Calculations on Na2BeTe2 in Ibam with r2SCAN+rVV10 yield a density-of-states mass of conduction electrons of 1.1 mₑ, an effective conduction band density of states (300 K) of 2.9e+19 cm⁻³, an energy separation between the two lowest conduction bands of 0.73 eV, an effective hole mass of 1.3 mₑ, a hole DOS mass mdh of 2.9 mₑ and a 300 K effective density of valence-band states NV of 1.2e+20 cm⁻³.